crystal; symmetry; theory; mean atomic volume [Å³/atom]
RbKS5; Cm; r²SCAN+SOC; 31.1